{"compound": "wurtzite aluminum nitride", "space_group": "P6_3mc", "system": "Pb on the Al site, -1.5% biaxial strain in the (0001) plane, 1/18 doping", "method": "PBE", "a-axis lattice constant [Å]": 3.082, "c lattice constant [Å]": 5.175, "average distance from the dopant site to its 4 nearest neighbors [Å]": 2.234, "relative change in volume per atom [%]": 2.358}